DFT results

rutile O2Ti, platinum on the titanium site, charge +2, spin 1, about C1 symmetry, nucleus: Pt with 6 O at 1.91 to 1.97 Å, part of the defect, 1.91 Å from the atom with the most spin / hybrid DFT (HSE06) / integrated spin magnetization in the atom's Voronoi volume 0.455 electrons / s-orbital spin population in the atom's PAW sphere -0.001 electrons / atomic p spin population ρ_p (PAW sphere) -0.001 electrons / d contribution to the site's PAW-sphere spin magnetisation 0.453 electrons
cubic GaP, cadmium on the gallium site neighboring cadmium on the gallium site, charge -1, spin 1/2, about C2v symmetry, nucleus: P with 2 Ga at 2.30 Å and 2 Cd at 2.52 Å, with the most spin / r2SCAN on HSE06 geometries / integrated spin magnetization in the atom's Voronoi volume 0.286 electrons
α-Al2O3 in R-3c, lanthanum on the aluminum site neighboring silicon on the aluminum site, charge 0, spin 1/2, about C1 symmetry, nucleus: Si with 3 O at 1.69 to 1.72 Å, part of the defect and with the most spin / PBEsol on HSE06 geometries (remark: this charge is never the stable one) / integrated spin magnetization in the atom's Voronoi volume 0.458 electrons
polar orthorhombic HfO2 in Pca2_1, strontium on the hafnium site neighboring tantalum on the hafnium site, charge 0, spin 1/2, about C1 symmetry, nucleus: Sr with 8 O at 2.31 to 3.05 Å, part of the defect, 2.32 Å from the atom with the most spin / r2SCAN on HSE06 geometries (remark: this charge is never the stable one; the electron may be partly the host's own) / integrated spin magnetization in the atom's Voronoi volume 0.021 electrons